C [No. 227], S substituting for C at the Lomer dislocation, Burgers vector 1/2⟨110⟩, line along ⟨110⟩, glide plane (001), core structure: 5/7 ring, one defect per 10.1 Å of line by r²SCAN (remark: the crystal between the cell's cores is strongly sheared) => nearest-neighbor distance of S at the dislocation core, charge state 0 1.82 Å, net atomic charge of S at the dislocation core from Löwdin population analysis, charge state 0 0.84 e, distance from the dislocation core center to the most stable site, q = 0 1.2 Å, Voronoi excess volume, before segregation, of its most favourable core site at charge 0 29.4 %
zinc telluride ZnTe [No. 216], S substituting for Te at the Zn core of a 30° Shockley partial, Burgers vector 1/6⟨112⟩, line along ⟨110⟩, glide plane (111), core structure: glide set, unreconstructed, one defect per 17.3 Å of line by r²SCAN => nearest-neighbour distance of S in the bulk, charge state 0 2.41 Å, Löwdin atomic charge on S in the bulk (q = 0) -1.06 e, ΔV_rel (bulk, q = 0) -20.6 Å³